Simulation summary

The band of the Si-O stretch of OH bonded to Hf and Si (one mode per cell) at the reacting site before the step O-HfI3* + NH3 → O-HfI2(NH2)* + HI (earlier: HfI4 binds at O-H and loses I as HI) on Q³ α-cristobalite SiO2(101) surface (4.9 SiOH nm⁻²) (in-plane cell area of 1.6 nm²) was studied in DFT (PBEsol) (remark: not checked against measurements; less sure, as it couples to atoms that were held), where its infrared intensity I⊥ (per cell, field perpendicular to the surface plane) equals 47 km/mol.